Calculated properties

MnNi4Ge [No. 12], (1 0 0) face, 7.5 Å slab | r2SCAN | γ_surf: 2.25 J/m2
Na3Ca2BiO6 [No. 70], (0 0 1) face, 14.9 Å slab | PBEsol | γ_surf: 0.96 J/m2
KICl2 (potassium dichloroiodate) [No. 15], (0 0 1) face, 17.3 Å slab | SevenNet-l3i5 (machine-learned potential) | γ_surf: 0.06 J/m2
Ni2AuSn4 [R-3m], (10-11) surface, 10.9 Å film | PET-OMat-S (machine-learned potential) | γ_surf: 0.68 J/m2
ZrIr2Zn [No. 225], (1 1 0) face, 4.4 Å slab | PET-OMat-S (machine-learned potential) | γ_surf: 1.69 J/m2
TiIr2In [No. 123], (1 1 0) face, 6.3 Å slab | r2SCAN | γ_surf: 1.98 J/m2
Ni3AuInBi [No. 156], (11-20) face, 8.8 Å slab | AM05 (remark: doubtful: it includes the strain energy of another functional's geometry) | γ_surf: 1.08 J/m2
NiCuAl2 [No. 160], (11-20) face, 5.5 Å slab | HSE06 (remark: doubtful: it includes the strain energy of another functional's geometry) | γ_surf: 1.32 J/m2
LiCrSe2 [No. 164], (11-20) face, 10.9 Å slab | SevenNet-0 (machine-learned potential) | γ_surf: 0.58 J/m2
AgSbS2 (silver antimony sulfide) [No. 13], (1 0 0) face, 9.8 Å slab | MACE-MPA-0 (machine-learned potential) | γ_surf: 0.08 J/m2
TiTa4Mn5 [No. 123], (1 1 0) face, 6.4 Å slab | r2SCAN (remark: doubtful) | γ_surf: 2.73 J/m2
Sr2PtZn [No. 11], (0 1 0) face, 8.8 Å slab | r2SCAN+SOC (remark: doubtful: it includes the strain energy of another functional's geometry) | γ_surf: 0.67 J/m2